Computed values

r2SCAN+rVV10 gives the reaction P=O + HCl → P(Cl)-OH of one molecule with one P=O bond in phosphosilicate glass (PSG) with P:Si = 1:8 (Si32P4O74 model) (at one 1.45 Å bond picked for a low transition state, with the attacked P bonded to 4 O, and the double bond's O to 1 P, at the transition state) (remark: the glass is a bond-switching model; the highest of 2 saddles) an imaginary wavenumber ν̃‡ with the spectator glass atoms fixed of 34 cm-1, an attacked-P to double-bond-O distance of 1.58 Å, a P–Cl_mol distance at the attacked P of 2.50 Å, a d(Cl_molecule–H_transferred) of 2.53 Å and a d(O_double bond–H_transferred) of 1.01 Å.
r2SCAN+rVV10 gives the reaction In-O + H2 → In-H + H-O of one molecule with one In-O bond in In2O3 in non-crystalline form (at one 2.05 Å bond picked for a low product, with the attacked In bonded to 5 O, and the leaving O to 3 In at angles of 100° and 141° to the bond, at the transition state) (remark: a learned potential made the glass; reducing the cations instead may be far more favourable; the attacked bond doesn't fully break) an imaginary wavenumber ν̃‡ with the spectator glass atoms fixed of 593 cm-1, an In···O separation of the attacked centre and the leaving atom of 2.18 Å, a r(In_attacked–H_mol) for the molecule's attacking atom of 2.50 Å, a H–H separation between the attacking and transferring atoms of the molecule of 0.95 Å and a separation between the departing oxygen and the hydrogen being transferred of 1.24 Å.
r2SCAN+rVV10 gives the reaction S-S + HCl → S-Cl + H-S of one molecule with one S-S bond in GeS2 in non-crystalline form (at one 2.06 Å bond picked for a low product, with the attacked S bonded to 1 S and 1 Ge, and the leaving S to 1 S and 1 Ge at an angle of 114° to the bond, at the transition state) (remark: a learned potential made the glass) an imaginary wavenumber ν̃‡ with the spectator glass atoms fixed of 25 cm-1, a S···S separation between the attacked centre and the departing atom of 2.05 Å, a S–Cl_mol distance at the attacked S of 2.69 Å, a d(Cl_molecule–H_transferred) of 2.85 Å and a separation between the departing sulfur and the hydrogen being transferred of 1.38 Å.
r2SCAN+rVV10 predicts that the reaction Si-Si + HBr → Si-Br + H-Si of one molecule with one Si-Si bond in amorphous SiC:H dielectric whose H atomic fraction is 42% (represented by Si40C44H60) (at one 2.39 Å bond picked as typical, with the attacked Si bonded to 1 H, 2 C and 1 Si, and the leaving Si to 2 C and 2 Si at angles of 95°, 115° and 130° to the bond, at the transition state) (remark: the glass is a bond-switching model; the highest of 2 saddles) has an imaginary wavenumber ν̃‡ with the spectator glass atoms fixed of 850 cm-1, a Si···Si separation between the attacked centre and the departing atom of 2.56 Å, a Si–Br_mol distance at the attacked Si of 2.99 Å, a d(Br_molecule–H_transferred) of 1.91 Å and a separation between the departing silicon and the hydrogen being transferred of 2.01 Å.
r2SCAN+rVV10 gives the reaction Si-N + H2S → Si-SH + H-N of one molecule with one Si-N bond in non-crystalline SiOCN with 11 atom % H (represented by Si40O40N18C10H14) (at one 1.74 Å bond picked as typical, with the attacked Si bonded to 3 O and 1 N, and the leaving N to 1 H and 2 Si at angles of 107° and 139° to the bond, at the transition state) (remark: the glass is a bond-switching model; the attacked bond doesn't fully break) an imaginary wavenumber ν̃‡ with the spectator glass atoms fixed of 1129 cm-1, a Si···N separation of the attacked centre and the leaving atom of 1.91 Å, a Si–S_mol distance at the attacked Si of 2.39 Å, a d(S_molecule–H_transferred) of 1.62 Å and a separation between the departing nitrogen and the hydrogen being transferred of 1.38 Å.
r2SCAN+rVV10 gives the reaction Si-O + HCl → Si-Cl + H-O of one molecule with one Si-O bond in Si4O5N2 in non-crystalline form (at one 1.64 Å bond picked for a low transition state and for a low product, with the attacked Si bonded to 3 O and 1 N, and the leaving O to 2 Si at an angle of 94° to the bond, at the transition state) (remark: a learned potential made the glass) an imaginary wavenumber ν̃‡ with the spectator glass atoms fixed of 99 cm-1, a Si···O separation of the attacked centre and the leaving atom of 1.74 Å, a Si–Cl_mol distance at the attacked Si of 2.80 Å, a d(Cl_molecule–H_transferred) of 1.83 Å and a separation between the departing oxygen and the hydrogen being transferred of 1.04 Å.
r2SCAN+rVV10 gives the reaction In-O + H2S → In-SH + H-O of one molecule with one In-O bond in InGaZnO4 in non-crystalline form (at one 2.19 Å bond picked as typical, with the attacked In bonded to 6 O, and the leaving O to 4 In at angles of 108°, 112° and 139° to the bond, at the transition state) (remark: a learned potential made the glass; other bonds change too; the attacked bond doesn't fully break) an imaginary wavenumber ν̃‡ with the spectator glass atoms fixed of 219 cm-1, an In···O separation of the attacked centre and the leaving atom of 2.38 Å, an In–S_mol distance at the attacked In of 2.71 Å, a d(S_molecule–H_transferred) of 1.37 Å and a separation between the departing oxygen and the hydrogen being transferred of 1.64 Å.
r2SCAN+rVV10 predicts that the reaction Ge-Se + H2 → Ge-H + H-Se of one molecule with one Ge-Se bond in amorphous GeSe (at one 2.53 Å bond picked for a low transition state, with the attacked Ge bonded to 2 Se and 1 Ge, and the leaving Se to 2 Ge at an angle of 99° to the bond, at the transition state) (remark: a learned potential made the glass; the highest of 2 saddles; a higher saddle may lie on the way) has an imaginary wavenumber ν̃‡ with the spectator glass atoms fixed of 39 cm-1, a Ge···Se separation of the attacked centre and the leaving atom of 3.96 Å, a r(Ge_attacked–H_mol) for the molecule's attacking atom of 1.77 Å, a H–H separation between the attacking and transferring atoms of the molecule of 0.95 Å and a separation between the departing selenium and the hydrogen being transferred of 1.78 Å.
r2SCAN+rVV10 gives the reaction Si-O + NH3 → Si-NH2 + H-O of one molecule with one Si-O bond in BSG dielectric containing four boron atoms per 15 silicon atoms (represented by Si30B8O72) (at one 1.61 Å bond picked as typical, with the attacked Si bonded to 4 O, and the leaving O to 2 Si at an angle of 144° to the bond, at the transition state) (remark: the glass is a bond-switching model) an imaginary wavenumber ν̃‡ with the spectator glass atoms fixed of 714 cm-1, a Si···O separation of the attacked centre and the leaving atom of 2.26 Å, a Si–N_mol distance at the attacked Si of 1.81 Å, a d(N_molecule–H_transferred) of 1.21 Å and a separation between the departing oxygen and the hydrogen being transferred of 1.26 Å.
r2SCAN+rVV10 predicts that the reaction W-O + H2S → W-SH + H-O of one molecule with one W-O bond in amorphous WO3 (at one 1.7 Å bond picked for a low product, with the attacked W bonded to 4 O, and the leaving O to 1 W, at the transition state) (remark: a learned potential made the glass; its cells are open ones, with large voids; the attacked bond doesn't fully break) has an imaginary wavenumber ν̃‡ with the spectator glass atoms fixed of 1187 cm-1, a W···O separation of the attacked centre and the leaving atom of 1.79 Å, a W–S_mol distance at the attacked W of 2.63 Å, a d(S_molecule–H_transferred) of 1.61 Å and a separation between the departing oxygen and the hydrogen being transferred of 1.27 Å.
r2SCAN+rVV10 predicts that the reaction Si-O + NH3 → Si-NH2 + H-O of one molecule with one Si-O bond in amorphous SiOₓ with x = 1.5 (modelled as Si44O66) (at one 1.63 Å bond picked as typical, with the attacked Si bonded to 4 O, and the leaving O to 2 Si at an angle of 156° to the bond, at the transition state) (remark: the glass is a bond-switching model) has an imaginary wavenumber ν̃‡ with the spectator glass atoms fixed of 127 cm-1, a Si···O separation of the attacked centre and the leaving atom of 2.50 Å, a Si–N_mol distance at the attacked Si of 1.86 Å, a d(N_molecule–H_transferred) of 1.10 Å and a separation between the departing oxygen and the hydrogen being transferred of 1.45 Å.
r2SCAN+rVV10 gives the reaction Si-O + H2 → Si-H + H-O of one molecule with one Si-O bond in Al2SiO5 in non-crystalline form (at one 1.61 Å bond picked for a low product, with the attacked Si bonded to 4 O, and the leaving O to 1 Si and 1 Al at an angle of 113° to the bond, at the transition state) (remark: a learned potential made the glass; other bonds change too; the highest of 2 saddles) an imaginary wavenumber ν̃‡ with the spectator glass atoms fixed of 1250 cm-1, a Si···O separation of the attacked centre and the leaving atom of 1.73 Å, a r(Si_attacked–H_mol) for the molecule's attacking atom of 1.79 Å, a H–H separation between the attacking and transferring atoms of the molecule of 1.08 Å and a separation between the departing oxygen and the hydrogen being transferred of 1.18 Å.
r2SCAN+rVV10 gives the reaction La-O + CH3OH → La-OCH3 + H-O of one molecule with one La-O bond in LaAlO3 in non-crystalline form (at one 2.33 Å bond picked as typical, with the attacked La bonded to 7 O, and the leaving O to 1 Al and 2 La at angles of 98° and 131° to the bond, at the transition state) (remark: a learned potential made the glass; other bonds change too; the attacked bond doesn't fully break; a higher saddle may lie on the way) an imaginary wavenumber ν̃‡ with the spectator glass atoms fixed of 153 cm-1, a La···O separation of the attacked centre and the leaving atom of 2.59 Å, a La–O_mol distance at the attacked La of 2.71 Å, a d(O_molecule–H_transferred) of 1.14 Å and a separation between the departing oxygen and the hydrogen being transferred of 1.29 Å.
r2SCAN+rVV10 predicts that the reaction Si-C + HBr → Si-Br + H-C of one molecule with one Si-C bond in CH2-bridged OSG (SiCOH) with CH2 at 25% of the bridging sites (modeled as Si32C16O48H32) (at one 1.84 Å bond picked as typical, with the attacked Si bonded to 3 O and 1 C, and the leaving C to 2 H and 2 Si at angles of 110°, 110° and 110° to the bond, at the transition state) (remark: the glass is a bond-switching model) has an imaginary wavenumber ν̃‡ with the spectator glass atoms fixed of 113 cm-1, a Si···C separation of the attacked centre and the leaving atom of 2.51 Å, a Si–Br_mol distance at the attacked Si of 3.09 Å, a d(Br_molecule–H_transferred) of 2.32 Å and a separation between the departing carbon and the hydrogen being transferred of 1.14 Å.
r2SCAN+rVV10 predicts that the reaction Ge-Se + HCl → Ge-Cl + H-Se of one molecule with one Ge-Se bond in amorphous GeSe2 (at one 2.35 Å bond picked as typical, with the attacked Ge bonded to 4 Se, and the leaving Se to 2 Ge at an angle of 107° to the bond, at the transition state) (remark: a learned potential made the glass; the highest of 2 saddles) has an imaginary wavenumber ν̃‡ with the spectator glass atoms fixed of 380 cm-1, a Ge···Se separation of the attacked centre and the leaving atom of 2.52 Å, a Ge–Cl_mol distance at the attacked Ge of 3.01 Å, a d(Cl_molecule–H_transferred) of 2.03 Å and a separation between the departing selenium and the hydrogen being transferred of 1.53 Å.